First-principles data

1. PdPt6Sb2 (Immm): r²SCAN average Pd Bader charge 0.08 e, average Pt Bader charge -0.35 e, average Sb Bader charge 1.00 e
2. Mg(NO3)2 (magnesium nitrate) (#205): r²SCAN average Mg Bader charge 1.79 e, average N Bader charge 0.94 e, average O Bader charge -0.61 e
3. Pb2SbBr (R-3m): r2SCAN+rVV10 average Pb Bader charge 0.71 e, average Sb Bader charge -0.75 e, average Br Bader charge -0.67 e
4. CsK2In3Br6 (C2/m): r2SCAN+rVV10 average Cs Bader charge 0.81 e, average K Bader charge 0.84 e, average In Bader charge 0.70 e, average Br Bader charge -0.76 e
5. C6H8N3O9PPb (#2): r2SCAN+rVV10 average Pb Bader charge 1.53 e, average C Bader charge 0.06 e, average P Bader charge 3.65 e, average O Bader charge -0.88 e, average N Bader charge 0.13 e, average H Bader charge 0.25 e
6. CoIrNi2 (#25): r²SCAN average Co Bader charge 0.34 e, average Ni Bader charge 0.08 e, average Ir Bader charge -0.50 e
7. Sc3Zr (#187): r²SCAN average Sc Bader charge 0.49 e, average Zr Bader charge -1.27 e
8. CaS2 (calcium disulfide) (#140): r²SCAN average Ca Bader charge 1.52 e, average S Bader charge -0.76 e
9. GeMnSe3 (#11): r2SCAN+rVV10 average Mn Bader charge 1.15 e, average Ge Bader charge 0.79 e, average Se Bader charge -0.65 e
10. Ag3PtY4 (#25): r²SCAN average Y Bader charge 1.63 e, average Pt Bader charge -2.08 e, average Ag Bader charge -1.49 e
11. Ag2Br6PbSn (#148): r2SCAN+rVV10 average Ag Bader charge 0.51 e, average Pb Bader charge 1.21 e, average Sn Bader charge 1.20 e, average Br Bader charge -0.57 e
12. AlCCa (#166): r2SCAN+rVV10 average Ca Bader charge 1.19 e, average Al Bader charge 2.28 e, average C Bader charge -3.03 e
13. MgTi2Ni2 (P4/mbm): r²SCAN average Mg Bader charge 1.47 e, average Ti Bader charge 1.18 e, average Ni Bader charge -1.92 e
14. Ni7O21Sr9 (#167): r2SCAN+U average Sr Bader charge 1.62 e, average Ni Bader charge 1.42 e, average O Bader charge -1.17 e
15. Lu2OsPd (P4/mmm): r²SCAN average Lu Bader charge 1.54 e, average Os Bader charge -1.79 e, average Pd Bader charge -1.28 e
16. Cu3Sb2 (Ibam): r²SCAN average Cu Bader charge -0.02 e, average Sb Bader charge 0.03 e
17. C15H11ClO2 (#2): r2SCAN+rVV10 average C Bader charge 0.11 e, average H Bader charge 0.07 e, average O Bader charge -1.14 e, average Cl Bader charge -0.24 e
18. C2In2Nb3Zr (#156): r²SCAN average Zr Bader charge 1.51 e, average Nb Bader charge 1.23 e, average In Bader charge -0.63 e, average C Bader charge -1.96 e
19. CoS2 (cobalt disulfide) (#62): r²SCAN average Co Bader charge 0.75 e, average S Bader charge -0.37 e
20. LuNaPo2 (#166): r2SCAN+rVV10 average Na Bader charge 0.85 e, average Lu Bader charge 1.76 e, average Po Bader charge -1.30 e
21. AlRuScZr (#99): r²SCAN average Sc Bader charge 1.46 e, average Zr Bader charge 1.26 e, average Ru Bader charge -1.78 e, average Al Bader charge -0.94 e
22. CCr3Ta3 (#227): r²SCAN average Ta Bader charge 1.04 e, average Cr Bader charge -0.34 e, average C Bader charge -2.10 e
23. BaGe2YZn2 (#164): r²SCAN average Ba Bader charge 1.20 e, average Y Bader charge 1.70 e, average Zn Bader charge -0.26 e, average Ge Bader charge -1.19 e
24. yellow-phase rubidium lead iodide: r2SCAN+rVV10 average Rb Bader charge 0.84 e, average Pb Bader charge 1.00 e, average I Bader charge -0.61 e